Computed values

crystal; symmetry; method; calculated band gap Eg [eV]
AlGeAs; P3m1, No. 156; HSE; 1.43